DFT results

Formula & Symmetry & System & expt. & Functional & Remark & Result \\
\hline
Ni₂SiO₄ spinel & - & - & formation enthalpy = -328 kcal/mol (spinel, 298 K) & r²SCAN & - & ΔH_f -1.99 eV per atom \\
rhombohedral Nb₂GaC & R-3m, rhombohedral & - & - & rev-vdW-DF2 & doubtful: it includes the strain energy of another functional's geometry & ΔH_f -0.50 eV per atom \\
beta-Na₂ThF₆ & - & (10-10)-oriented surface, t_film = 5.2 Å & - & r²SCAN & - & E_vac − E_CBM 0.96 eV \\
GeSiO4 & I41md & neutral H interstitial, 48-atom cell, from the pure elements & - & MACE-MPA-0 (machine-learned potential) & - & energy of formation 0.49 eV \\
Hg3STe2 & Cmc21 & (100) surface, 20.0 Å film & - & r²SCAN & - & surface formation energy 0.12 J/m^2 \\
monoclinic Co₂Pt₂Ni₃ & C2/m, monoclinic & - & - & EAM (force field) & - & V/N 12.0 Å3/atom \\
monoclinic CuAgZnSiSe₂Te₂ & C2, monoclinic & - & - & HSE & - & ΔH_f -0.37 eV per atom \\
ZrSn3Se8 & P2/m & sheet, 2 layers & - & r²SCAN+D3(BJ) & - & energy of cleavage 0.32 J/m^2 \\
monoclinic Rh₂Cu₅ & C2/c, monoclinic & - & - & HSEsol & - & density of states N(E) averaged over approximately E_F ± 0.4 eV 0.519 states/eV per atom \\
hexagonal BaAuP & P6₃/mmc, hexagonal & P-site Sn, Sn doping level: 12.5% & - & rev-vdW-DF2 & - & density of states N(E) averaged over approximately E_F ± 0.4 eV 0.229 states/eV per atom \\
orthorhombic Ag₂SiTe₃ & Cmc2₁, orthorhombic & (010)-oriented surface, t_film = 7.6 Å & - & r²SCAN & - & E_vac − E_VBM 5.36 eV \\
tetragonal ordered NbNiGe₀.₅Si₀.₅ & P4mm, tetragonal & Nb-site Mo (next to 4 Ge, 4 Nb, 4 Ni and 1 Si), substitution level 1/8 & - & HSE & - & density of states N(E) averaged over approximately E_F ± 0.4 eV 0.519 states/eV per atom \\